We ran r²SCAN+rVV10 on C16H14ClNO [P21] and found that its EFG Vzz (O) is -23.5 ×10²¹ V/m², its asymmetry parameter of the electric field gradient at O is 0.85, its size of the O NMR quadrupolar coupling CQ is 14.5 MHz, its highest O NQR frequency is 3.94 MHz, its EFG Vzz (N) is -13.7 ×10²¹ V/m² and its asymmetry parameter of the electric field gradient at N is 0.69. When LaVF6 [Fm-3m] is calculated with r²SCAN+U, the EFG Vzz (La) is 0.38 ×10²¹ V/m², the asymmetry parameter of the electric field gradient at La is 0.00, the size of the La NMR quadrupolar coupling CQ is 1.91 MHz, the highest La NQR frequency is 0.410 MHz, the EFG Vzz (V) is 8.50 ×10²¹ V/m² and the asymmetry parameter of the electric field gradient at V is 0.00.